DFT results

With GGA-PBEsol, we obtain for the (110) surface of Ho4Sb3 (space group I4/mmm) a surface energy of 0.82 J m⁻².
Calculations on a (100)-oriented Ga1 Ge1 O6 Si1 Tl1 surface (space group I41/a, tetragonal) with r²SCAN yield a surface energy of 0.86 J m⁻².
Calculations on a (111)-oriented Fe1 Pt2 Sc1 surface (space group P4/mmm, tetragonal) with r²SCAN yield a surface energy of 1.58 J m⁻².
With r²SCAN, we obtain for a (12-1)-oriented O9 Pb2 Re2 surface (space group C2/c, monoclinic) a surface energy of 0.12 J m⁻².
Calculations on a (100)-oriented Cs1 F2 Nb1 O2 surface (space group Amm2, orthorhombic) with r²SCAN yield a surface energy of 0.21 J m⁻².
Calculations on a (01-12)-oriented F1 Na4 surface (space group R-3m, rhombohedral) with r²SCAN yield a surface energy of 0.22 J m⁻².
With GGA-PBEsol, we obtain for a (10-14)-oriented Al1 Pt2 Sr1 surface (space group R-3m, rhombohedral) a surface energy of 1.02 J m⁻².
Calculations on a (210)-oriented Al1 C6 Cs2 N6 Re1 surface (space group Fm-3m, cubic) with r2SCAN+rVV10 yield a surface energy of 0.87 J m⁻².